When HfCl4 adsorbed on a full inhibitor layer of butanoic acid (bound by nPrCOOH + NH2* → C4H7O2* + NH3; 4.3 per nm²) on amorphous Si₃N₄ with surface densities of 4.3 NH₂ and 4.3 NH per nm² (1.16 nm² cell) is calculated with rev-vdW-DF2//r2SCAN+rVV10 (remark: not checked against measurements; one patch of a glass that a learned potential made; the slab has a lower form), the molecular adsorption energy (negative if bound) is -0.88 eV.

When tricarbonyl(1,3-cyclohexadiene)ruthenium adsorbed on a full inhibitor layer of acetic acid (bound by AcOH + OH* → C2H3O2* + H2O; 0.7 per nm²) on methylated a-SiO₂ representing SiOCH, with surface densities of 2.8 nm⁻² for Si-CH₃ and 1.4 nm⁻² for OH (1.45 nm² cell) is calculated with optB88-vdW//r2SCAN+rVV10 (remark: not checked against measurements; one patch of a glass that a learned potential made; the slab may have a lower form), the molecular adsorption energy (negative if bound) is -0.77 eV.

We ran optB88-vdW//r2SCAN+rVV10 on methoxo(methyl)bis(methylcyclopentadienyl)hafnium adsorbed on a full inhibitor layer of ethanol (bound by EtOH → C2H5O* + ½ H2; 4.7 per nm²), less one molecule per cell, on bare Cu(111) (1.48 nm² cell) (remark: not checked against measurements; the inhibitors move aside, over an unknown barrier) and found that its molecular adsorption energy (negative if bound) is -1.17 eV.

We ran HSE06-D3(BJ)//r2SCAN+rVV10 on MoCl5 adsorbed on a full inhibitor layer of benzotriazole (bound by benzotriazole + OH* → C6H4N3* + H2O; 3.6 per nm²) on amorphous Al2O3 with 7.2 OH per nm² (1.11 nm² cell) (remark: not checked against measurements; includes a rearrangement of the surface; one patch of a glass that a learned potential made; the slab has a lower form) and found that its molecular adsorption energy (negative if bound) is -0.71 eV.

We ran r2SCAN+rVV10 on bis(ethylbenzene)molybdenum adsorbed on a full inhibitor layer of butylphosphonic acid (bound by BuPO3H2 → PC4H10O3* + ½ H2; 5.9 per nm²) on Mo(110) (clean surface) (1.54 nm² cell) (remark: not checked against measurements) and found that its molecular adsorption energy (negative if bound) is -0.52 eV.

When methoxytrimethylsilane adsorbed on bare W(110) (1.13 nm² cell) is calculated with optB88-vdW//r2SCAN+rVV10 (remark: not checked against measurements), the molecular adsorption energy (negative if bound) is -0.88 eV.

When tetrakis(dimethylamido)hafnium adsorbed on a full inhibitor layer of 1,3-dimethylimidazol-2-ylidene (bound by IMe → C5H7N2* + ½ H2; 3.8 per nm²) on Ru(0001) (clean surface) (1.57 nm² cell) is calculated with r2SCAN+rVV10 (remark: not checked against measurements), the molecular adsorption energy (negative if bound) is -0.74 eV.

We ran optB88-vdW//r2SCAN+rVV10 on MoF6 adsorbed on a full inhibitor layer of butanethiol (bound by BuSH → C4H9S* + ½ H2; 5.6 per nm²), less one molecule per cell, on clean TiN(100) surface (1.78 nm² cell) (remark: not checked against measurements; it binds more strongly between the inhibitors; the adsorbed precursor is ionized, so this holds only at about one per cell; the reference layer relaxed to a lower form) and found that its molecular adsorption energy (negative if bound) is -1.12 eV.

We ran HSE06-D3(BJ)//r2SCAN+rVV10 on bis(ethylcyclopentadienyl)ruthenium adsorbed on a full inhibitor layer of acetylacetone (enol) (bound by Hacac + OH* → C5H7O2* + H2O; 3.3 per nm²), less one molecule per cell, on amorphous HfO₂ with 6.7×10¹⁴ OH/cm² (1.19 nm² cell) (remark: not checked against measurements; crowded by its periodic images; one patch of a glass that a learned potential made) and found that its molecular adsorption energy (negative if bound) is -0.88 eV.